## monoclinic ZrO2 (P21/c), C on O's site, charge +1, spin 1/2, on the O site with 3 Zr at a mean 2.09 Å, about C1 symmetry, nucleus: Zr with 6 O at 2.05 to 2.30 Å and 1 C at 2.50 Å, 2.5 Å from the atom with the most spin
HSE06 results
remark: this charge is never the stable one; the isotropic part is numerically unsure by about 3 MHz; the isotropic part lacks core polarization
isotropic component of the ⁹¹Zr hyperfine tensor: -59.0 MHz